Calculated properties

YB4(100)/CuBr(111)A | r2SCAN+rVV10 with HSE06 band edges (remark: this method failed a lab check: a barrier's change between two metals on one substrate) | n-type Schottky barrier height 0.86 eV | p-type Schottky barrier height 1.33 eV
Hf5Te4(110)/SiO2(100) [I-42d] interface | r2SCAN+rVV10 | shortest nearest-neighbour distance across the interface 1.96 Å
Zr2Si/Si(110) metal-semiconductor junction, with interfacial Pd | r2SCAN with HSE06 band edges (remark: this method failed its lab check) | n-type Schottky barrier height 0.44 eV | p-type Schottky barrier height 0.68 eV
Lu0.9Al0.1O1.5 on top of 1L MoS2 | r²SCAN (remark: a learned potential made the glass; this method failed its lab check) | ρ (insulator) 8.917 g cm⁻³ | optical dielectric constant of the insulator 3.624